Calculated properties

amorphous In-Ga-Zn-O (In:Ga:Zn = 1:1:2), Zn atom (bonded to 4 O; 3.95 Å from the defect) at an O vacancy (charge 0; the missing O was bonded to 2 Ga and 1 Zn; nearest metals Ga at 1.5 Å, Ga at 1.8 Å, Ga at 3.2 Å, Zn at 3.3 Å and Zn at 3.4 Å) by r2SCAN meta-GGA (remark: not checked against measurements; a learned potential made the glass; includes a lasting rearrangement of the glass; with the core hole its sign may differ) -> initial-state Zn 1s binding-energy shift (relative to its element's mean in the defect-free film) -0.67 eV, initial-state Zn 1s binding-energy shift (relative to the same atom without the defect) -0.15 eV
amorphous In-Ga-Zn-O (In:Ga:Zn = 1:1:4), Zn atom (neighbours O at 1.91, 2.02 and 2.03 Å; H at 1.67 Å; nearest metal Zn at 2.86 Å; 1.67 Å from the defect) at an O vacancy holding two H (charge 0; as two H on metals; the missing O was bonded to 1 Ga and 2 Zn; nearest metals Zn at 1.8 Å, Zn at 1.9 Å, Ga at 2.4 Å, Zn at 3.3 Å and Ga at 3.3 Å) by r2SCAN meta-GGA (remark: not checked against measurements; a learned potential made the glass; with the core hole its sign may differ) -> initial-state Zn 1s binding-energy shift (relative to its element's mean in the defect-free film) 0.69 eV, initial-state Zn 1s binding-energy shift (relative to the same atom without the defect) 0.88 eV
amorphous In-Ga-Zn oxide (In:Ga:Zn = 2:1:3), Zn atom (bonded to 4 O and 1 H; to 4 O without the defect; 1.99 Å from the defect) at interstitial H (charge -1; as H on metal; nearest metals Ga at 1.7 Å, Zn at 2.0 Å, Zn at 2.4 Å, Zn at 2.8 Å and Zn at 3.2 Å) by r2SCAN meta-GGA (remark: not checked against measurements; a learned potential made the glass; usually not the lowest form at this charge; without the cell's charged background, about 0.2 eV higher per unit of positive charge; with the core hole its sign may differ) -> initial-state Zn 1s binding-energy shift (relative to its element's mean in the defect-free film) -0.22 eV, initial-state Zn 1s binding-energy shift (relative to the same atom without the defect) -0.07 eV
amorphous InGaZnO₄ quenched at 270 K/ps, Zn atom (bonded to 4 O; to 5 O without the defect; 2.27 Å from the defect) at an O vacancy holding two H (charge +2; as one H on metal and a hydroxyl; the missing O was bonded to 1 In, 1 Ga and 2 Zn; nearest metals Ga at 1.8 Å, Zn at 2.1 Å, In at 2.3 Å, Zn at 2.5 Å and Zn at 3.3 Å) by r2SCAN meta-GGA (remark: not checked against measurements; a learned potential made the glass; without the cell's charged background, about 0.2 eV higher per unit of positive charge; with the core hole its sign may differ) -> initial-state Zn 1s binding-energy shift (relative to its element's mean in the defect-free film) -0.17 eV, initial-state Zn 1s binding-energy shift (relative to the same atom without the defect) 0.05 eV
amorphous In-Ga-Zn oxide (In:Ga:Zn = 1:3:2), Zn atom (bonded to 4 O; 3.76 Å from the defect) at an O vacancy holding two H (charge +2; as one H on metal and a hydroxyl; the missing O was bonded to 2 Ga and 1 Zn; nearest metals Ga at 1.7 Å, Zn at 1.9 Å, Ga at 2.5 Å, Ga at 3.1 Å and In at 3.5 Å) by r2SCAN meta-GGA (remark: not checked against measurements; a learned potential made the glass; without the cell's charged background, about 0.2 eV higher per unit of positive charge; with the core hole its sign may differ) -> initial-state Zn 1s binding-energy shift (relative to its element's mean in the defect-free film) 0.23 eV, initial-state Zn 1s binding-energy shift (relative to the same atom without the defect) -0.11 eV
amorphous In-Zn-O with In:Zn = 1:3, Zn atom (bonded to 4 O; 3.31 Å from the defect) at an O vacancy holding one H (charge -1; as H on metal; the missing O was bonded to 3 In and 1 Zn; nearest metals In at 1.7 Å, Zn at 2.0 Å, Zn at 2.2 Å, Zn at 2.7 Å and Zn at 3.0 Å) by r2SCAN meta-GGA (remark: not checked against measurements; a learned potential made the glass; it may ionize in a larger cell; metals trap two of the electrons, and in HSE06 such forms are almost never as stable as charge +1; without the cell's charged background, about 0.2 eV higher per unit of positive charge; with the core hole its sign may differ) -> initial-state Zn 1s binding-energy shift (relative to its element's mean in the defect-free film) -0.12 eV, initial-state Zn 1s binding-energy shift (relative to the same atom without the defect) -0.09 eV
amorphous In-Ga-Zn-O (In:Ga:Zn = 1:3:6), Zn atom (bonded to 4 O; 3.87 Å from the defect) at an O vacancy (charge +2; the missing O was bonded to 1 Ga and 3 Zn; nearest metals Zn at 2.0 Å, Zn at 2.5 Å, Zn at 2.7 Å, Ga at 2.8 Å and Ga at 3.1 Å) by r2SCAN meta-GGA (remark: not checked against measurements; a learned potential made the glass; includes a lasting rearrangement of the glass; without the cell's charged background, about 0.2 eV higher per unit of positive charge; with the core hole its sign may differ) -> initial-state Zn 1s binding-energy shift (relative to its element's mean in the defect-free film) -0.09 eV, initial-state Zn 1s binding-energy shift (relative to the same atom without the defect) -0.08 eV
amorphous In-Ga-Zn-O (In:Ga:Zn = 3:1:1), Zn atom (with a share of the trapped electrons; neighbours O at 1.97, 1.98 and 2.12 Å; nearest metal Ga at 2.33 Å; 3.91 Å from the defect) at interstitial H (charge -1; as a hydroxyl; nearest metals In at 2.6 Å, In at 2.6 Å, In at 3.2 Å, Ga at 3.3 Å and Zn at 3.7 Å) by r2SCAN meta-GGA (remark: not checked against measurements; a learned potential made the glass; metals trap two of the electrons, and in HSE06 such forms are almost never as stable as charge +1; without the cell's charged background, about 0.2 eV higher per unit of positive charge; with the core hole its sign may differ) -> initial-state Zn 1s binding-energy shift (relative to its element's mean in the defect-free film) 0.58 eV, initial-state Zn 1s binding-energy shift (relative to the same atom without the defect) 0.42 eV
amorphous In-Ga-Zn-O (In:Ga:Zn = 1:2:1), Zn atom (bonded to 4 O; 3.56 Å from the defect) at interstitial H (charge -1; as H on metal; nearest metals Zn at 1.6 Å, In at 2.2 Å, Ga at 2.2 Å, Ga at 3.3 Å and Zn at 3.6 Å) by r2SCAN meta-GGA (remark: not checked against measurements; a learned potential made the glass; usually not the lowest form at this charge; includes a lasting rearrangement of the glass; without the cell's charged background, about 0.2 eV higher per unit of positive charge; with the core hole its sign may differ) -> initial-state Zn 1s binding-energy shift (relative to its element's mean in the defect-free film) 0.31 eV, initial-state Zn 1s binding-energy shift (relative to the same atom without the defect) 0.06 eV
amorphous In-Ga-Zn-O (In:Ga:Zn = 4:2:3), Zn atom (bonded to 4 O; 2.90 Å from the defect) at interstitial H (charge +1; as a hydroxyl; nearest metals In at 2.6 Å, In at 2.7 Å, Zn at 2.9 Å, In at 3.2 Å and In at 3.3 Å) by r2SCAN meta-GGA (remark: not checked against measurements; a learned potential made the glass; without the cell's charged background, about 0.2 eV higher per unit of positive charge; with the core hole its sign may differ) -> initial-state Zn 1s binding-energy shift (relative to its element's mean in the defect-free film) 0.14 eV, initial-state Zn 1s binding-energy shift (relative to the same atom without the defect) 0.54 eV
amorphous In-Ga-Zn-O (In:Ga:Zn = 10:1:1), Zn atom (bonded to 4 O; 3.19 Å from the defect) at interstitial H (charge -1; as H on metal; nearest metals Zn at 1.8 Å, In at 2.0 Å, In at 2.1 Å, Zn at 3.2 Å and In at 3.3 Å) by r2SCAN meta-GGA (remark: not checked against measurements; a learned potential made the glass; usually not the lowest form at this charge; without the cell's charged background, about 0.2 eV higher per unit of positive charge; with the core hole its sign may differ) -> initial-state Zn 1s binding-energy shift (relative to its element's mean in the defect-free film) -0.07 eV, initial-state Zn 1s binding-energy shift (relative to the same atom without the defect) -0.10 eV
amorphous In-Ga-Zn-O (In:Ga:Zn = 2:1:2), Zn atom (bonded to 3 O; to 4 O without the defect; 1.64 Å from the defect) at an O vacancy (charge 0; the missing O was bonded to 1 In, 1 Ga and 1 Zn; nearest metals Ga at 1.6 Å, Zn at 1.6 Å, In at 2.0 Å, In at 3.5 Å and Ga at 3.6 Å) by r2SCAN meta-GGA (remark: not checked against measurements; a learned potential made the glass; with the core hole its sign may differ) -> initial-state Zn 1s binding-energy shift (relative to its element's mean in the defect-free film) 0.77 eV, initial-state Zn 1s binding-energy shift (relative to the same atom without the defect) 1.10 eV
amorphous In-Zn-O with In:Zn = 1:1, Zn atom (bonded to 4 O; 3.20 Å from the defect) at an O vacancy (charge +2; the missing O was bonded to 2 In and 2 Zn; nearest metals Zn at 2.1 Å, In at 2.3 Å, In at 2.5 Å, Zn at 3.0 Å and Zn at 3.1 Å) by r2SCAN meta-GGA (remark: not checked against measurements; a learned potential made the glass; without the cell's charged background, about 0.2 eV higher per unit of positive charge; with the core hole its sign may differ) -> initial-state Zn 1s binding-energy shift (relative to its element's mean in the defect-free film) 0.08 eV, initial-state Zn 1s binding-energy shift (relative to the same atom without the defect) 0.01 eV
amorphous In-Zn-O with In:Zn = 1:2, Zn atom (bonded to 5 O; 2.60 Å from the defect) at interstitial H (charge -1; as a hydroxyl; nearest metals Zn at 2.3 Å, Zn at 2.6 Å, Zn at 2.6 Å, Zn at 2.6 Å and Zn at 2.7 Å) by r2SCAN meta-GGA (remark: not checked against measurements; a learned potential made the glass; it may ionize in a larger cell; metals trap two of the electrons, and in HSE06 such forms are almost never as stable as charge +1; without the cell's charged background, about 0.2 eV higher per unit of positive charge; with the core hole its sign may differ) -> initial-state Zn 1s binding-energy shift (relative to its element's mean in the defect-free film) 0.05 eV, initial-state Zn 1s binding-energy shift (relative to the same atom without the defect) 0.16 eV
amorphous In-Ga-Zn-O (In:Ga:Zn = 2:2:1), Zn atom (neighbours O at 1.91, 1.94, 1.99 and 2.02 Å; nearest metal In at 3.08 Å), quenched structure 3, no defects by r2SCAN meta-GGA (remark: not checked against measurements; a learned potential made the glass) -> initial-state Zn 1s binding-energy shift (relative to its element's mean in the defect-free film) 0.27 eV
amorphous Ga-Zn-O with Ga:Zn = 1:5, Zn atom (bonded to 4 O; 3.99 Å from the defect) at an O vacancy holding two H (charge 0; as two H on metals; the missing O was bonded to 2 Ga and 1 Zn; nearest metals Ga at 1.7 Å, Zn at 1.9 Å, Ga at 2.9 Å, Zn at 3.4 Å and Zn at 3.6 Å) by r2SCAN meta-GGA (remark: not checked against measurements; a learned potential made the glass; includes a lasting rearrangement of the glass; with the core hole its sign may differ) -> initial-state Zn 1s binding-energy shift (relative to its element's mean in the defect-free film) -0.55 eV, initial-state Zn 1s binding-energy shift (relative to the same atom without the defect) -0.31 eV
amorphous In-Ga-Zn-O (In:Ga:Zn = 4:1:1), Zn atom (bonded to 4 O; to 5 O without the defect; 2.38 Å from the defect) at interstitial H (charge -1; as a hydroxyl; nearest metals In at 2.3 Å, Zn at 2.4 Å, In at 2.6 Å, In at 2.7 Å and In at 3.4 Å) by r2SCAN meta-GGA (remark: not checked against measurements; a learned potential made the glass; it may ionize in a larger cell; metals trap two of the electrons, and in HSE06 such forms are almost never as stable as charge +1; includes a lasting rearrangement of the glass; without the cell's charged background, about 0.2 eV higher per unit of positive charge; with the core hole its sign may differ) -> initial-state Zn 1s binding-energy shift (relative to its element's mean in the defect-free film) 0.65 eV, initial-state Zn 1s binding-energy shift (relative to the same atom without the defect) 0.13 eV
amorphous In-Ga-Zn-O (In:Ga:Zn = 5:1:6), Zn atom (bonded to 4 O; 3.24 Å from the defect) at an O vacancy (charge +2; the missing O was bonded to 2 In and 2 Zn; nearest metals Zn at 2.3 Å, In at 2.4 Å, Zn at 2.5 Å, In at 2.6 Å and Zn at 3.0 Å) by r2SCAN meta-GGA (remark: not checked against measurements; a learned potential made the glass; without the cell's charged background, about 0.2 eV higher per unit of positive charge; with the core hole its sign may differ) -> initial-state Zn 1s binding-energy shift (relative to its element's mean in the defect-free film) 0.18 eV, initial-state Zn 1s binding-energy shift (relative to the same atom without the defect) -0.04 eV